DFT results

We ran HSE06 hybrid DFT on a (010)-oriented surface of ScO₂ (space group C2/m) (8.4 Å film) and found that its ⟨dNN⟩ is 1.838 Å, its z_max − z_min of the slab's atomic positions is 6.843 Å and its closest atom–atom distance is 1.416 Å.